| formula | space group | case | functional | remark | result |
|---|---|---|---|---|---|
| Ta2W5 | R-3m | - | HSE06 | - | calculated energy band gap 0.00 eV |
| Hf5Co4Zn(110) slab | P4/mmm | 8.9 Å film | HSE06 | - | magnetic moment per atom 0.22 μB/atom |
| PbSi2C3 | P3m1 | neutral C vacancy (site 4 of 6), 36-atom cell, from the pure elements | r2SCAN | - | E_form 4.20 eV |
| ZrAgAl(11-20) slab | P63/mmc | 9.1 Å film | r2SCAN+rVV10 | - | calculated energy band gap 0.00 eV |
| NbSi4C5 | I-4m2 | N substituting for C (site 2 of 3), 1 in 25 | vdW-DF2 | doubtful: it includes the strain energy of another functional's geometry | substitution energy E_sub -0.38 eV |
| ordered SnS1.5Te0.5 | P1 | Se_Te (site 1 of 2), 1 in 4 | r2SCAN+D3(BJ) | - | substitution energy E_sub -0.59 eV |
| BaSrZnAs2 | Cmc21 | V_As^{×} (8-fold site), 30-atom cell, from the pure elements | HSE06 | doubtful: it includes the strain energy of another functional's geometry | E_form 3.42 eV |
| HfNi6Sb | P4/mmm | V_Ni^{×} (next to 8 Ni and 4 Sb), 32-atom cell, from the pure elements | PET-OMat-S (machine-learned potential) | - | E_form 0.69 eV |
| SrH4N2 | Fddd | Lu substituting for Sr, 1 in 4 | DD-RSH-CAM | - | calculated E_LUMO − E_HOMO 0.000 eV |
| PtAl4Ge | P4/mmm | - | PET-MAD-S 1.6 (machine-learned potential) | without LO-TO splitting | top zone-centre optical mode 345 cm⁻¹ |
| Ti2W3C2N3 | P3m1 | V_W^{×} (site 2 of 3), 40-atom cell, from the pure elements | r2SCAN | doubtful: the cell isn't fully relaxed | E_form 3.73 eV |
| Pt7Pd2 | P-31m | - | PBEsol | - | near-Fermi-level density of states (DOS, window half-width ≈ 0.2 eV) 1.837 states/eV per atom; G_VRH 69.83 GPa; Hill-averaged Young's modulus 192.9 GPa; second-order elastic constant C11 378.9 GPa; second-order elastic constant C12 228.7 GPa; second-order elastic constant C13 209.3 GPa |
| TaWN2(110) slab | Cmc21 | 4.1 Å film | HSE06 | doubtful: it includes the strain energy of another functional's geometry | surface energy γ 2.68 J/m^2 |
| ordered CdS0.8Te0.2(100) slab | I-4m2 | 4.2 Å film | r2SCAN | - | EA 3.68 eV |
| TiSiC2 | Pmc21 | Sc_Ti, 1 in 8 | TM | - | substitution energy E_sub 0.70 eV |
| Fe4Co8InGa3 | Pm-3m | - | OFR2 | - | near-Fermi-level density of states (DOS, window half-width ≈ 0.4 eV) 0.422 states/eV per atom; degree of spin polarisation around EF 7.37 %; maximum site-projected spin moment 2.823 Bohr magnetons |
| Hf2ZrIrAu2Al3(010) slab | Amm2 | 5.8 Å film | WC | - | vacuum work function 3.61 eV |
| Ti3CrRu4 | P4/mmm | - | PBEsol | - | incompressibility 236 GPa |
| BaSr2O3 | Immm | (100) surface, 5.5 Å film | PBEsol | - | surface energy γ 1.25 J/m^2 |
| Hf4ZnGa | P4/mcc | Si substituting for Ga, 1 in 4 | r2SCAN+SOC | - | near-Fermi-level density of states (DOS, window half-width ≈ 0.4 eV) 0.975 states/eV per atom |
| OsTlOCl4 | - | P_O in a sheet, 1 in 4 | HSE06 | - | near-Fermi-level density of states (DOS, window half-width ≈ 0.4 eV) 0.332 states/eV per atom |
| Sn2PbCdS4 | P4/mmm | - | PBEsol | - | atomic volume 23.2 Å³/atom |
| InGa4Al2As7 | R3m | V_Ga^{×} (site 3 of 4), 42-atom cell | PBEsol | doubtful | total magnetization of the cell 0.162 Bohr magnetons; maximum site-projected spin moment 0.017 Bohr magnetons |
| Nb6FeSn | Pm-3 | Co substituting for Fe, 1 in 4 | r2SCAN | doubtful | total magnetization of the cell 6.032 Bohr magnetons |
| Ca2PdAl3 | P63/mmc | Na_Ca, 1 in 12 | OFR2 | doubtful: it includes the strain energy of another functional's geometry | substitution energy E_sub 0.86 eV |
| PaCl4 | - | (001) slab, about 8 Å thick, with I for the outermost Cl | r2SCAN | - | magnetic moment per atom 0.20 μB/atom |
| Y4PdS2 | Cmcm | - | r2SCAN | - | near-Fermi-level density of states (DOS, window half-width ≈ 0.4 eV) 0.584 states/eV per atom |
| CrMnAl2(110) slab | P4mm | 4.1 Å film | r2SCAN+rVV10 | doubtful | surface energy γ 1.89 J/m^2 |
| MnAu8Cu2 | C2/m | - | PBEsol | - | a-axis length 14.21 Å; lattice constant b 4.032 Å; lattice parameter c 6.362 Å; ρ_calc 16.79 g/cc; ⟨dNN⟩ 2.716 Å; lattice parameter β (conventional cell) 107.5 deg |
| Fe6Pt3PdNi2 | P4/mmm | - | mBEEF | - | near-Fermi-level density of states (DOS, window half-width ≈ 0.4 eV) 0.649 states/eV per atom; degree of spin polarisation around EF -53.80 %; maximum site-projected spin moment 3.133 Bohr magnetons |
| In5GaPAs5 | Cm | - | r2SCAN | doubtful: the gap is so narrow that the bands may be inverted | electron band mass 0.02 m_e |
| Ta4W3Mo4 | C2/m | (110) surface, 4.4 Å film | HSE06 | doubtful: it includes the strain energy of another functional's geometry | surface energy γ 3.22 J/m^2 |